Calculated properties

At the r2SCAN+rVV10 level, Bi4(P2S6)3 (P2_1/c) shows a formation energy per atom of -0.38 eV/atom.

At the r2SCAN level, TiTa3Ir4 (P4/mmm) shows a shear modulus of elasticity of 112 GPa, an E of 297 GPa, a Poisson coefficient of 0.33, a theoretical density of 18.1 g/cc, a B of 285 GPa and an A_U of 0.52.

According to r2SCAN+rVV10, CsRbKSb (P-3m1) has a minimum K–Sb interatomic distance of 3.55 angstrom, a minimum Rb–Sb interatomic distance of 3.75 angstrom and a minimum Cs–Rb interatomic distance of 3.83 angstrom.

According to r2SCAN+rVV10, the 121Sb nuclear gamma resonance (NGR) spectrum of Ce3Au2Sb3 (P6_3/mmc) has an average Mössbauer isomer shift (IS) referenced to InSb of 1.18 mm/s.

At the r2SCAN level, Ti4BiSb (I4mm) shows a CIE 1976 lightness of 72, an a* (CIELAB colour) of 4, a yellowness (b*) of 4 and a C* of 5.

According to r2SCAN, Hf4ZrZn (P4/mmm) has a minimum Hf–Zn interatomic distance of 2.88 angstrom, a smallest hafnium–hafnium separation d_min of 3.10 angstrom and a smallest zirconium–zirconium separation d_min of 3.19 angstrom.

According to r2SCAN, Sc2Ti2Sn2O (I4/mmm) has a (ρλ)_max (worst transport axis) of 40.1 ×10⁻¹⁶ Ω m².

At the HSE06 level, BiRu2O7 (I212121) shows a calculated minimum direct band gap of 0.51 eV.

According to r2SCAN, Zn3Ga2Al2 (P-1) has a Zn 3d contribution to N(E_F) in states per eV per Zn atom of 0.014, a Ga 4s contribution to N(E_F) in states per eV per Ga atom of 0.074, a Ga 4p contribution to N(E_F) in states per eV per Ga atom of 0.33 and an Al 3p contribution to N(E_F) in states per eV per Al atom of 0.31.

According to r2SCAN, V3Al2 (C2/c) has a V 3d contribution to N(E_F) in states per eV per V atom of 1.16 and an Al 3p contribution to N(E_F) in states per eV per Al atom of 0.12.

According to r2SCAN, Y7Ru2Te2 (Imm2) has a shear modulus of elasticity of 33.4 GPa, an E of 85.6 GPa, a Poisson coefficient of 0.28, a theoretical density of 6.04 g/cc, a B of 64.4 GPa and an A_U of 0.17.

At the r2SCAN level, Rb2Zn2OS2 (C2/m) shows a formation energy relative to the convex hull of 27 meV atom⁻¹, a cohesive energy E_c of 3.22 eV/atom and a theoretical density of 4.11 g/cc.

According to r2SCAN+rVV10, C14H26AuF6N10Ni2O4P (P-1) has a calculated minimum direct band gap of 2.25 eV and a calculated fundamental gap including spin–orbit effects of 2.25 eV.

At the r2SCAN+rVV10 level, Na3La3UTe8 (R-3m) shows a formation energy per atom of -1.49 eV/atom.

According to r2SCAN, SrLaGa4 (Immm) has an interband part of Im ε(ω) at a photon energy of 0.5 eV of 27, an interband part of Im ε(ω) at a photon energy of 0.75 eV of 40, an interband part of Im ε(ω) at a photon energy of 1 eV of 31, an interband part of Im ε(ω) at a photon energy of 1.25 eV of 26, an interband part of Im ε(ω) at a photon energy of 1.5 eV of 21 and an interband part of Im ε(ω) at a photon energy of 2 eV of 12.

At the r2SCAN+U level, FeTi2O2(PO4)2 (P21/c) shows a shear modulus of elasticity of 46.9 GPa, an E of 122 GPa, a Poisson coefficient of 0.30, a theoretical density of 3.54 g/cc, a B of 90.7 GPa and an A_U of 0.78.

At the r2SCAN+rVV10 level, BiIrCl6 (C2) shows an in-plane electron effective mass of 2.6 m0, an electron effective mass for density of states calculations of 2.1 m0, an effective density of states for electrons at T = 300 K of 7.6e+19 cm⁻³, a CB1–CB2 separation of 0.31 eV, an effective hole mass of 3.0 m0 and a hole eff. mass (in-plane) of 3.6 m0.

At the r2SCAN level, RhPt14Sb (Cmmm) shows an interband part of Im ε(ω) at a photon energy of 0.5 eV of 133, an interband part of Im ε(ω) at a photon energy of 0.75 eV of 70, an interband part of Im ε(ω) at a photon energy of 1 eV of 46, an interband part of Im ε(ω) at a photon energy of 1.25 eV of 34, an interband part of Im ε(ω) at a photon energy of 1.5 eV of 28 and an interband part of Im ε(ω) at a photon energy of 2 eV of 19.

According to r2SCAN, SrAg9Zn3 (C2/m) has an average volume per atom of 18.2 A^3/atom.

At the r2SCAN+U level, Rb2LiPuBr5 (Cmc2_1) shows an electron occupation of the 4p subshell per rubidium atom of 6.0, a centre of gravity of the occupied Rb 4p states with respect to the top of the valence band of -12.84 eV, an electron occupation of the 6d subshell per plutonium atom of 1.1, a centre of gravity of the occupied Pu 6d states with respect to the top of the valence band of -5.36 eV, an electron occupation of the 5f subshell per plutonium atom of 6.0 and a centre of gravity of the occupied Pu 5f states with respect to the top of the valence band of -0.42 eV.

According to r2SCAN, Nb2V3B6 (Cmmm) has a real dielectric function ε_1(633 nm) of 1.9 and an imaginary permittivity ε″ at 633 nm of 22.

According to r2SCAN+rVV10, K2TlRuCl6 (P-1) has a formation energy relative to the convex hull of 47 meV atom⁻¹, a cohesive energy E_c of 3.35 eV/atom, a theoretical density of 3.57 g/cc and a DFT+SOC formation energy of -1.460 eV/atom.

According to r2SCAN, YRhPt2Si2 (P-3m1) has an Y 4d contribution to N(E_F) in states per eV per Y atom of 0.38, a Rh 4d contribution to N(E_F) in states per eV per Rh atom of 0.43, a Pt 5d contribution to N(E_F) in states per eV per Pt atom of 0.14 and a Si 3p contribution to N(E_F) in states per eV per Si atom of 0.26.

According to r2SCAN, CoSbSe (P2/m) has a net spin moment μ_S from a spin-orbit calculation of 0.23 μB per formula unit.